First-principles data

When Ta4Co7Ag (C2/m) is calculated with PBEsol, the volume is 12.8 Å³/atom.
We ran PBEsol on C2 Nb1 Si1 (P3m1, No. 156) (+1% uniaxial deformation along [11-20]) and found that its volume is 12.1 Å³/atom.
When Ga1 Ge2 Sb1 Te5 (P3m1, No. 156) (biaxial ε∥ = -1%, (0001) plane) is calculated with rev-vdW-DF2, the strain normal to the (0001) plane is 1.112 %.
We ran RPBE on O1 Pt2 (P-3m1, No. 164) (remark: doubtful) and found that its density of states within about 0.2 eV of the Fermi level is 0.256 states/eV per atom.